DFT results

According to r2SCAN, orthorhombic ScHf3N4 in Cmmm has a resistivity at 300 K of 15 μΩ cm.